DFT results

ordered Hf1.5Ti1.5Au in Pmma, 2/2 SL / PET-OMat-S (machine-learned potential) / modulus of rigidity (Hill average) 50.86 GPa / E_Hill 133.3 GPa / ν (Hill average) 0.310 / longitudinal acoustic velocity (polycrystalline average) 3.981 km/s / transverse wave speed cT in a polycrystalline solid 2.087 km/s / θD from elastic constants 260.1 K